Computed values

BaZnOS (Pca21), (100) surface, 12.5 Å film / HSE06 / electron affinity (EA): 1.73 eV
(11$\bar{2}$0) wurtzite AlAs surface, 18.0 Å film / PBEsol / electron affinity (EA): 3.92 eV; vs experiment: AlAs (zincblende, F-43m): electron affinity 3.5 eV (298 K)
HfNAt (Pmmn), sheet, 1 layer / sX-LDA / electron affinity (EA): 4.34 eV
(10$\bar{1}$0) trigonal K$_2$Pb$_2$Ge$_2$O$_7$ surface (P$\bar{3}$, No. 147), 10.0 Å film / r2SCAN / electron affinity (EA): 2.14 eV
(11$\bar{2}$0) trigonal InBP$_2$ surface (P3m1, No. 156), 5.4 Å film / r2SCAN+SOC / electron affinity (EA): 4.70 eV
(10$\bar{1}$1) rhombohedral YScO$_3$ surface (R$\bar{3}$, No. 148), 18.2 Å film / HSE06 / electron affinity (EA): 1.20 eV
(110) tetragonal KAuC$_2$ surface (P4/mmm, No. 123), 14.9 Å film / TPSS / electron affinity (EA): 2.81 eV
Sn2SSe3 (Pmn21), sheet, 1 layer / MGGAC (remark: doubtful) / electron affinity (EA): 5.07 eV
SnPt$_3$S$_2$Se$_6$, nanosheet / PBEsol (remark: doubtful) / electron affinity (EA): 4.65 eV
(10$\bar{1}$1) trigonal Na$_2$ThAs$_2$ surface (P$\bar{3}$m1, No. 164), 10.3 Å film / HISS / electron affinity (EA): 4.28 eV
In2PbF4 (I4/mmm), sheet, 1 layer / vdW-DF3-opt1 / electron affinity (EA): 2.56 eV
(100) tetragonal K$_3$OBr surface (P4/mbm, No. 127), 14.5 Å film / mBEEF / electron affinity (EA): 0.96 eV
(010) orthorhombic Ag$_2$ClBr surface (Fmm2, No. 42), 17.7 Å film / r2SCAN / electron affinity (EA): 4.43 eV
(101) tetragonal La$_2$Zr$_2$O$_5$Te$_2$ surface (I4/mmm, No. 139), 8.1 Å film / PBEsol / electron affinity (EA): 2.12 eV
trigonal HfW$_2$O$_8$ (P$\bar{3}$m1, No. 164), nanosheet, 2 layers / rVV10 / electron affinity (EA): 5.34 eV
monoclinic HgPtCl$_6$ (C2/m, No. 12), nanosheet, 2 layers / rVV10 / electron affinity (EA): 5.76 eV